DFT results

W substituting for Ru at the Σ9 (221)[1-10] symmetric tilt grain boundary in CsCl-type RuAl, areal solute density 1/0.80 nm⁻² by RPBE (remark: not checked against measurements) => E_seg at the most stable segregation site, relative to a substitutional site in bulk RuAl (negative if bound) -0.98 eV